| Formula | Space group | System | Theory | Density of states within about 0.2 eV of the Fermi energy [states/eV per atom] |
|---|---|---|---|---|
| LaSnSe(100) slab | #139 | thickness t = 8.4 Å | r2SCAN | 0.519 |
| SrAgAl$_2$Si(010) slab | #44 | thickness t = 4.4 Å | HSE06 | 0.177 |